Calculated properties

Q: What does DFT-r2SCAN give for W2Ti (#227)?
A: The density of states within about 0.2 eV of the Fermi level is 0.422 states/eV per atom, the Drude plasma energy (mean over directions) is 4.652 eV and the resistivity times mean free path, ρλ (mean over directions) is 15.82 10⁻¹⁶ Ω m².

Q: What does optB88-vdW give for BiCuSrTe3 (#11) (at the lattice parameters of BaCuBiTe3)?
A: The calculated band gap is 0.52 eV.

Task: estimate the PET-OMAD-S (machine-learned potential) result for AlNb (#194) (remark: without LO-TO splitting).
Answer: top optical phonon 351 cm-1

Task: estimate the DFT (LDA) result for GaIn3Se4 (#160) (+1.6% strain applied along the [11-20] axis) (remark: doubtful: the gap is so narrow that the bands may be crossed or inverted).
Answer: calculated smallest direct gap 0.113 eV

Task: estimate the DFT-r2SCAN result for MgBaPO4F (#15) (remark: without LO-TO splitting).
Answer: top optical phonon 1027 cm-1

Task: estimate the r²SCAN+SOC result for Ti2TaMo2 (R-3m).
Answer: volume 16.4 Å³/atom

Q: What does DFT-PBEsol give for Zn6S5Te (Cm)?
A: The transverse speed of sound in a polycrystal is 2.646 km/s and the elastic Debye temperature is 321.4 K.

Task: estimate the ωB97X result for CsAgCaH4 (I4mm).
Answer: calculated smallest direct gap 7.699 eV

Q: What does rVV10 give for Ir2In2B (Immm)?
A: The density of states within about 0.2 eV of the Fermi level is 0.318 states/eV per atom.

Task: estimate the EAM (force field) result for Cu3Ni2 (#12).
Answer: volume 11.5 Å³/atom

Task: estimate the mTASK result for BaSrSSe (#160).
Answer: calculated smallest direct gap 4.475 eV

Q: What does DFT-PBEsol give for MgAgBa2 (#38)?
A: The density of states within about 0.2 eV of the Fermi level is 0.775 states/eV per atom, the mean Fermi velocity is 3.425 10⁵ m/s, the shear modulus (Hill average) is 8.12 GPa, the Young's modulus (Hill average) is 21.26 GPa, the Poisson's ratio (Hill average) is 0.309 and the longitudinal speed of sound in a polycrystal is 2.567 km/s.